Calculated properties

amorphous InGaZnO$_{4}$ quenched at 270 K/ps, Ga atom (neighbours O at 1.85, 1.86 and 1.87 Å; H at 1.57 Å; nearest metal Zn at 2.63 Å; 1.57 Å from the defect) at interstitial H (charge -1; as H on metal; nearest metals Ga at 1.6 Å, Ga at 2.0 Å, In at 2.6 Å, Zn at 3.5 Å and Zn at 3.5 Å) by DFT (r2SCAN) (remark: such values missed their lab check; a learned potential made the glass; usually not the lowest form at this charge) => nuclear quadrupole coupling constant C_Q of ⁷¹Ga -15.5 MHz, asymmetry parameter η of the electric field gradient tensor 0.19